First-principles data

At the r2SCAN level, Pb2HfRuO6 (I4/m) shows an electronic density of states near the Fermi level (within about 0.2 eV) of 0.293 states/eV per atom, a DOS spin polarization near E_F of -100 % and a largest single-site spin moment (m_max) of 1.236 Bohr magnetons.

According to Stillinger-Weber (force field), Cd₄HgS₅ (cadmium mercury sulfide) (No. 44) has a lowest zone-centre optic mode frequency (negative when imaginary) of 66.09 cm^-1.

According to r2SCAN, the (112̄0) face of Mn₂SnF₆ (manganese tin fluoride) (No. 162) (slab thickness = 8.3 Å) has an ionization potential of 5.27 eV.

At the HSE06 level, a neutral Ca vacancy (5-fold site) in Ca5P3H (P63/mcm) (36-atom cell) shows a computed widest band gap in the vicinity of the Fermi level of 1.220 eV and a computed E_LUMO − E_HOMO of 0.000 eV.

At the HISS level, the (101) face of intermetallic Ag₃Cu₂ (No. 123) (slab thickness = 11.1 Å) (remark: doubtful: it includes the strain energy of another functional's geometry) shows a surface energy γ of 1.10 J/m².

According to HSE06, the (001) face of intermetallic RhPt₂ (No. 141) (slab thickness = 17.4 Å) (remark: doubtful: it includes the strain energy of another functional's geometry) has a surface energy γ of 2.41 J/m².

According to LDA, intermetallic Cu₅In (No. 65) has an electronic density of states near the Fermi level (within about 0.2 eV) of 0.313 states/eV per atom.

At the HSE06 level, the (11-20) surface of SrSn2Te3 (P-3m1) (4.5 Å film) shows an electron affinity (EA) of 2.75 eV.

At the HSE06 level, Sb substituting for Ge in Sn4GeSe5 (I4) (1 in 4) (remark: doubtful: the cell isn't fully relaxed) shows a substitution energy E_sub of 0.72 eV.

According to MACE-MPA-0 (machine-learned potential), the (112̄0) face of BaLaTe₂ (barium lanthanum telluride) (No. 166) (slab thickness = 4.6 Å) has a surface energy γ of 0.45 J/m².

At the HSE06 level, SrLaF₅ (strontium lanthanum fluoride) (No. 15) shows a mean atomic volume of 15.3 Å3/atom.

According to r2SCAN, the (100) face of LaRu₂GeSi (No. 107) (slab thickness = 8.5 Å) has a WF of 4.14 eV.

According to BLYP, L12 TaCo₃ has an electronic density of states near the Fermi level (within about 0.4 eV) of 1.048 states/eV per atom.

According to PBEsol, manganese incorporated on the copper sublattice (Mn_Cu) in stannite-type Cu₂CdSiTe₄ (substitution level 1/8) (remark: doubtful: the moment doesn't fit the electron count, so bands are partly filled on this k-mesh) has a total spin magnetic moment of the cell of 4.183 Bohr magnetons and a largest single-site spin moment (m_max) of 3.634 Bohr magnetons.

At the r2SCAN+rVV10 level, silver incorporated on the rhodium sublattice (Ag_Rh) in intermetallic TiVRhGa (No. 216) (substitution level 1/8) shows a total spin magnetic moment of the cell of 26 Bohr magnetons and a largest single-site spin moment (m_max) of 2.487 Bohr magnetons.

At the PBEsol level, NaSrAs (F-43m) shows a Hill shear modulus of 17.58 GPa, an E_VRH of 44.45 GPa, an elastic tensor component C11 of 61.20 GPa, an elastic tensor component C12 of 16.52 GPa and an elastic tensor component C44 of 14.97 GPa.